{"formula": "Y8Si11", "sg": "P-6m2, #187", "xc": "DFT-r2SCAN", "formation energy [eV per atom]": -0.63}
{"formula": "Mg6Ge2Si", "sg": "Immm, #71", "xc": "DFT-r2SCAN", "net magnetic moment [μB per atom]": 0.00}
{"formula": "Nb2OF5", "sg": "I4/mmm, #139", "case": "(112) face", "xc": "DFT-r2SCAN", "work function [eV]": 4.82}
{"formula": "Co4RuAl", "sg": "C2/m, #12", "xc": "DFT-r2SCAN", "formation energy [eV per atom]": -0.10}
{"formula": "Au2BiSb3", "sg": "R-3, #148", "xc": "DFT-r2SCAN", "density [g/cm³]": 10.25, "energy above competing phases [meV/atom]": 9, "cohesive energy [eV/atom]": 2.83, "states at Fermi level [per eV per atom]": 0.41}
{"formula": "Ag16Cd7SnSi8S32", "sg": "Cm, #8", "xc": "r2SCANh", "volume [Å³ per atom]": 22.4}
{"formula": "Zn7Ni8VO16", "sg": "R-3m, #166", "xc": "r2SCAN+U", "formation energy [eV per atom]": -1.44}
{"formula": "CuGa2AsTe2", "sg": "I-4m2, #119", "case": "(001) face", "xc": "band alignment (HSE06, as a correction to r2SCAN+rVV10)", "margin for making hydrogen at pH 7 by HSE06 [eV]": 0.41, "margin for making oxygen at pH 7 by HSE06 [eV]": -0.54, "limiting margin for splitting neutral water by HSE06 at the most stable face [eV]": -0.54}
{"formula": "LaMg4In2", "sg": "P4_2/mnm, #136", "xc": "DFT-r2SCAN", "density [g/cm³]": 4.35, "energy above competing phases [meV/atom]": 21, "cohesive energy [eV/atom]": 2.53, "states at Fermi level [per eV per atom]": 0.56}
{"formula": "BaGe7N10", "sg": "Pc, #7", "xc": "DFT-r2SCAN", "formation energy [eV per atom]": -0.29}
{"formula": "Mg32Si15Bi", "sg": "Im-3m, #229", "xc": "r2SCANh", "net magnetic moment [μB per atom]": 0.00}
{"formula": "BaMg(SeO3)2", "sg": "P21/c", "xc": "r2SCAN+rVV10", "shear modulus [GPa]": 20, "Young's modulus [GPa]": 51}
{"formula": "NiCrO4 (nickel chromate)", "sg": "Cmcm, #63", "case": "(011) face", "xc": "DFT-r2SCAN", "surface energy [J/m²]": 0.61}
{"formula": "PbS2 (lead(IV) sulfide)", "sg": "I4/mcm, #140", "xc": "r2SCAN+rVV10", "elongation of the equilibrium shape": 1, "flatness of the equilibrium shape": 1.22, "share of the equilibrium shape on its main form of face [%]": 64, "mean surface energy of the equilibrium shape [J/m²]": 0.45, "formation energy of a 5 nm particle [eV per atom]": -0.336, "sphericity of the equilibrium shape": 0.93}
{"formula": "KLi3Al4Se6", "sg": "C2/m", "xc": "r2SCAN+rVV10", "volume [Å³ per atom]": 22.7}
{"formula": "ZnHfF6", "sg": "R-3, #148", "xc": "r2SCAN+rVV10", "elongation of the equilibrium shape": 1.09, "flatness of the equilibrium shape": 1, "share of the equilibrium shape on its main form of face [%]": 89, "mean surface energy of the equilibrium shape [J/m²]": 0.52, "formation energy of a 5 nm particle [eV per atom]": -3.466, "sphericity of the equilibrium shape": 0.84}
{"formula": "trirutile-type lithium hexafluorotitanate", "xc": "r2SCAN+rVV10", "net magnetic moment [μB per atom]": 0.00}
{"formula": "MnP-type platinum silicide", "case": "(210) face", "xc": "DFT (LDA)", "work function [eV]": 5.35, "experimental value": "PtSi (Pnma): work function 5.4 eV (300 K)"}
{"formula": "Y3AsSe2", "sg": "Immm, #71", "xc": "DFT-r2SCAN", "shear modulus [GPa]": 48, "Young's modulus [GPa]": 120}
{"formula": "Hg2SiS4", "sg": "I-4, #82", "xc": "DFT-HSE06", "calculated least direct gap [eV]": 2.48}
{"formula": "Ti2NbPd", "sg": "P4/mmm, #123", "case": "(102) face", "xc": "DFT-r2SCAN", "work function [eV]": 4.23}
{"formula": "MgTe (magnesium telluride)", "sg": "F-43m, #216", "case": "Cu interstitial", "xc": "r2SCAN+rVV10, against HSE06's band edges", "defect's donor level, below the conduction-band bottom [eV]": 0.71, "defect's acceptor level, above the valence-band top [eV]": 2.78, "defect's deepest level, from the nearer band edge [eV]": 0.71}
{"formula": "NbNiB3", "sg": "Cmcm, #63", "case": "(010) face", "xc": "DFT-r2SCAN", "surface energy [J/m²]": 1.76}
{"formula": "CdGa4As4Se", "sg": "R3m, #160", "case": "(11-20) face", "xc": "G₀W₀@r2SCAN, with the vacuum from r2SCAN", "ionisation energy by G0W0 [eV]": 5.81, "electron affinity by G0W0 [eV]": 4.64}
{"formula": "Sc3BC3", "sg": "C2/m, #12", "xc": "DFT-r2SCAN", "density [g/cm³]": 3.50, "energy above competing phases [meV/atom]": -5, "cohesive energy [eV/atom]": 6.55, "states at Fermi level [per eV per atom]": 0.20}
{"formula": "LaMnGe2", "sg": "Cmcm, #63", "xc": "DFT-r2SCAN", "formation energy [eV per atom]": -0.68}
{"formula": "FeCo6Al5", "sg": "P-3m1, #164", "xc": "DFT-r2SCAN", "root-mean-square Fermi velocity [10⁵ m/s]": 3.29, "plasma frequency along a [eV]": 3.65, "plasma frequency along b [eV]": 3.65, "plasma frequency along c [eV]": 0.40}
{"formula": "Zr10MnBi5", "sg": "I422", "xc": "DFT-r2SCAN", "net magnetic moment [μB per atom]": 0.00}
{"formula": "ilmenite CdTiO3", "sg": "R-3", "case": "(01-12) surface", "xc": "DFT-r2SCAN", "surface energy [J/m²]": 1.05}
{"formula": "Co3Sn2Si", "sg": "P1, #1", "xc": "DFT-r2SCAN", "formation energy [eV per atom]": 0.11}
{"formula": "Bi4As2Se3", "sg": "P-3m1, #164", "xc": "r2SCAN+rVV10", "shear modulus [GPa]": 21, "Young's modulus [GPa]": 53}
{"formula": "Ti3N2", "sg": "R-3c, #167", "case": "plane: (0 0 1), along: 1 0 0", "xc": "DFT-r2SCAN", "ideal shear strength [GPa]": 20.3, "shear strain at the peak stress [%]": 22}